Simulation summary

With PET-OMAD-S (machine-learned potential), we obtain for ordered Si0.5Ge2.5P4 [No. 6] (remark: doubtful: the cell and its end members may not have kept one structure) an energy relative to the composition-weighted average of Si3P4 and Ge3P4 in their P63/m forms of 2.923 meV atom⁻¹.